PBE+rVV10L gives Mn<sub>2</sub>FeNi in P4/mmm, No. 123 a density of states within about 0.2 eV of the Fermi level of 0.923 states/eV per atom, a spin polarisation near the Fermi level of 35.70 % and a largest spin moment on one atom of 3.467 μB.
PET-OMat-S (machine-learned potential) predicts that K<sub>3</sub>Na<sub>3</sub>Cu<sub>6</sub>As<sub>4</sub> in Cm, No. 8 ((001) biaxial strain, ε = -0.75%) has a volume of 22.7 Å³/atom.